Computed values

r²SCAN+rVV10 gives Sb$_3$AsO$_6$ (space group P2$_1$, #4) a net magnetic moment of 0.00 μB/atom.
DFT-r2SCAN gives NiCuSb$_2$ (space group P-3m1, #164) a net magnetic moment of 0.00 μB/atom.
DFT-r2SCAN gives U2NiGa6 (space group Fm-3m) a net magnetic moment of 0.00 μB/atom.
r²SCAN+rVV10 predicts that NaLi$_3$S$_2$ (space group P4/nmm, #129) has a net magnetic moment of 0.00 μB/atom.
DFT-r2SCAN gives RbAuTe (space group Pmma, #51) a net magnetic moment of 0.00 μB/atom.
r²SCAN+rVV10 predicts that Sc2RhO2 (space group I4/mmm) has a net magnetic moment of 0.10 μB/atom.
DFT-r2SCAN gives Sc$_4$Pt$_3$ (space group P4/mmm, #123) (remark: the magnetic order is undecided) a net magnetic moment of 0.07 μB/atom.
DFT-r2SCAN gives ScNbAs$_2$ (space group P6$_3$/mmc, #194) a net magnetic moment of 0.00 μB/atom.
r²SCAN+rVV10 gives MgZnTe$_2$ (space group Pmn2$_1$, #31) a net magnetic moment of 0.00 μB/atom.
r²SCAN+D4 gives BiSb (space group R3m, #160) a net magnetic moment of 0.00 μB/atom.
DFT-r2SCAN predicts that ZrZnGaAl (space group I4/mmm) has a net magnetic moment of 0.00 μB/atom.
DFT-r2SCAN predicts that TcIr2 (space group Cmcm) has a net magnetic moment of 0.00 μB/atom.